Simulation summary

| compound | space group | case | method | remark | result | expt. |
|---|---|---|---|---|---|---|
| orthorhombic F4 Li2 Mn1 | Cmmm | +2% equibiaxial strain in (001) | DFT-PBEsol | - | longest distance from Li to its first shell of neighbours 1.958 Å; strain normal to the (001) plane -1.682 % | - |
| PbGeSi4N8 | R3m | - | TPSS | - | volume 9.8 Å³ per atom | - |
| monoclinic Nb1 O5 Ta1 | Pm | under uniaxial strain of -2% in the [001] direction | DFT (LDA) | - | volume 13.2 Å³ per atom | - |
| MgPbO2 | P4mm | - | DFT (LDA) | - | electron effective mass 0.35 electron masses | - |
| hexagonal CdS (cadmium monosulfide) | P6_3mc | in the CdSe lattice | DFT-PBE | - | elastic constant C33 56.45 GPa; elastic constant C44 16.21 GPa; Poisson's ratio (Hill average) 0.230; longitudinal speed of sound in a polycrystal 3.573 km/s; transverse speed of sound in a polycrystal 2.117 km/s; elastic Debye temperature 225.1 K | unstrained CdS (P63mc): transverse speed of sound 1.8 km/s (300 K), Debye temperature 219 K; unstrained CdS (hexagonal, P63mc): C44 15.04 GPa (single crystal, constant electric field), Poisson's ratio 0.38 (polycrystal, 293 K); unstrained CdS (hexagonal, class 6mm, P63mc): C33 93.8 GPa; unstrained CdS (hexagonal, point group 6mm, P63mc): longitudinal speed of sound 4500 m/s (single crystal, extensional mode) |
| ZrTe5 | - | sheet | SevenNet-l3i5 (machine-learned potential) | - | formation energy -0.52 eV per atom | - |
| In1 Sb1 Se1 Te2 | - | two-dimensional (2D) nanosheet, in-plane ε_xx = ε_yy = -0.5% | LAK | doubtful | electron affinity 4.71 eV | - |
| tetragonal As1 Ni1 Rh1 | P4/nmm | - | LAK | - | density of states within about 0.2 eV of the Fermi level 0.160 states/eV per atom | - |
| cubic O4 Si1 Sn1 | F-43m | - | HSE06@PBE | - | theoretical smallest direct gap 4.695 eV | - |
| hexagonal Pb2 W1 | P6_222 | - | DFT-PBE | - | density of states within about 0.2 eV of the Fermi level 0.700 states/eV per atom; shear modulus (Hill average) 30.30 GPa; Young's modulus (Hill average) 81.91 GPa; elastic constant C11 116.2 GPa; elastic constant C12 63.29 GPa; elastic constant C13 79.79 GPa | - |
| trigonal Mo2 Re1 S8 W1 | P3m1 | - | PBE+D3(BJ) | - | magnetic moment 0.03 μB per atom | - |
| tetragonal Al1 In1 P2 | P-4m2 | +1% equibiaxial strain in (001) | GFN1-xTB (tight binding) | - | volume 24.0 Å³ per atom | - |